Li2Co3FeO8 [R-3m] by DFT (r2SCAN) (remark: the magnetic order is undecided) -> largest site-resolved magnetic moment 2.29 μB, volume magnetization μ0M 0.28 T, absolute DOS spin polarization at EF 96 %, magnetic energy difference ΔE = E_other − EFM (lowest-energy other order) 0.0 meV per magnetic atom
rhodium(III) oxide hydroxide [R3m] by hybrid DFT (HSE06) -> calculated energy gap 3.10 eV
K3FeO2 [P42/mnm] by DFT (r2SCAN) -> largest site-resolved magnetic moment 2.50 μB, volume magnetization μ0M 0.00 T, magnetic energy difference ΔE = E_other − EFM (lowest-energy other order) -6 meV per magnetic atom
Cs2Ti2As2O [C2/m] by DFT (r2SCAN) -> volume 27.7 A^3/atom
Ca2Mg4As3P [P3m1] by r²SCAN+rVV10 -> magnetic moment 0.00 μ_B/atom
Li2HfO3 [Immm] by DFT (r2SCAN) -> mass density 6.77 g/cm³, energy relative to the most stable decomposition products 10 meV per atom, cohesive energy of the solid 6.00 eV per atom [experiment: Li2HfO3 (Cc): density 6.54 g/cm³ (directly measured, not X-ray density)]
lithium chromite [P63mc] by r²SCAN+rVV10 -> magnetic moment 0.00 μ_B/atom
Ba2SbH [P4/nmm] by r²SCAN+rVV10 -> volume 31.7 A^3/atom
CoVO4 [I-4] by r²SCAN+U -> largest site-resolved magnetic moment 2.85 μB, volume magnetization μ0M 0.00 T, magnetic energy difference ΔE = E_other − EFM (lowest-energy other order) -14 meV per magnetic atom
Nb3V3O13 [Cm] by DFT (r2SCAN) -> volume 12.7 A^3/atom
PbSiO4 [I41/amd] by DFT (r2SCAN) -> K0 165 GPa
NaTlTa2O6 [R-3] by DFT (r2SCAN) -> volume 15.3 A^3/atom